According to SevenNet-0 (machine-learned potential), Zr2Ti3Al [No. 166] has a lowest optical phonon at the zone centre (negative if imaginary) of 57.36 cm⁻¹.